First-principles data

LAK on r²SCAN geometries predicts that a Zn atom (bonded to 5 O; to 4 O without the defect; 3.71 Å from the defect) at interstitial H (charge -1; as a hydroxyl; nearest metals Ga at 2.5 Å, In at 2.7 Å, Zn at 3.0 Å, In at 3.4 Å and In at 3.5 Å) in amorphous InGaZnO4 generated with a cooling rate of 270 K/ps (remark: such values missed their lab check; a learned potential made the glass; it may ionize in a larger cell; metals trap two of the electrons, and in HSE06 such forms are almost never as stable as charge +1) has a quadrupole coupling C_Q of ⁶⁷Zn of 23.3 MHz.
LAK on r²SCAN geometries gives a Zn atom (bonded to 4 O; 3.37 Å from the defect) at interstitial H (charge -1; as H on metal; nearest metals Zn at 1.7 Å, Zn at 1.7 Å, In at 2.8 Å, Ga at 3.0 Å and Zn at 3.4 Å) in amorphous mixed oxide of indium, gallium and zinc in the atomic proportions 1:1:4 (remark: such values missed their lab check; a learned potential made the glass; usually not the lowest form at this charge; the sign means little, as η is near 1) a quadrupole coupling C_Q of ⁶⁷Zn of 14.9 MHz.